An O atom (bonded to 1 In and 3 Zn; 2.70 Å from the defect) at interstitial H (charge -1; as H on metal; nearest metals Ga at 1.7 Å, Zn at 1.8 Å, Ga at 2.9 Å, Zn at 2.9 Å and Ga at 3.2 Å) in amorphous InGaZnO4 was studied in HSE06 on r2SCAN geometries (remark: such values missed their lab check; a learned potential made the glass; usually not the lowest form at this charge), where its C_Q (e²qQ/h) of ¹⁷O equals 2.12 MHz.